{"formula": "Ba2MnO4", "sg": "I4/mmm", "case": "(001) surface, 13.1 Å film", "xc": "r2SCAN+rVV10", "remark": "not the ground state", "surface energy [J/m2]": 0.53}
{"formula": "Au5Zn2Al2", "sg": "C2/m", "xc": "DFT-r2SCAN", "volume [Å³/atom]": 16.7}